First-principles data

Formula	Symmetry	Theory	Result
yttrium palladium germanide (Y2Pd2Ge3)	#63	r2SCAN	N(EF) 0.44 per eV per atom
C5H4Br13Cu5N	P-1	r2SCAN+rVV10	hole effective mass at 9° from the b axis 3.0 m_e; hole mass 10° off the ab-plane normal 15 m_e
MnPd2Cu intermetallic	#123	r2SCAN	real part ε1 of the complex permittivity for 633 nm light 1.3; imaginary permittivity ε″ at 633 nm 29
VW3Mo2 intermetallic	#65	r2SCAN	interband part of Im ε(ω) at a photon energy of 0.5 eV 36; interband part of Im ε(ω) at a photon energy of 0.75 eV 31; interband part of Im ε(ω) at a photon energy of 1 eV 37; interband part of Im ε(ω) at a photon energy of 1.25 eV 34; interband part of Im ε(ω) at a photon energy of 1.5 eV 32; interband part of Im ε(ω) at a photon energy of 2 eV 26
CaNiPdGa2	I-4m2	r2SCAN	width of the photon-energy range with hyperbolic dispersion 0.00 eV; mean imaginary part of the interband dielectric function from 800 to 2500 nm 39
LaYInAl intermetallic	#99	r2SCAN	lanthanum 5d density of states at the Fermi energy per eV per lanthanum atom 0.72; lanthanum 4f density of states at the Fermi energy per eV per lanthanum atom 0.12; yttrium 4d density of states at the Fermi energy per eV per yttrium atom 0.51; indium 5s density of states at the Fermi energy per eV per indium atom 0.062; indium 5p density of states at the Fermi energy per eV per indium atom 0.27; aluminum 3p density of states at the Fermi energy per eV per aluminum atom 0.25
Ni3Cu4Zn2 intermetallic	#12	r2SCAN	main component Vzz of the EFG tensor at Zn 1.41 ×10²¹ V/m²; η of the EFG at Zn 0.34; magnitude of the Zn quadrupole coupling constant 4.15 MHz; highest zero-field quadrupole resonance frequency of the Zn nuclei 1.22 MHz
Ca2Ag2Sn intermetallic	#127	r2SCAN	NN Ag–Ag separation 2.71 Å; minimum calcium–silver bond distance d_min 2.99 Å; minimum silver–tin bond distance d_min 3.09 Å